First-principles data

According to r2SCAN+rVV10, a neutral Se vacancy in Tb₅SiSe₅ (space group No. 12) (remark: 4f moments left out) has a ΔM_tot per vacancy of 0.00 Bohr magnetons.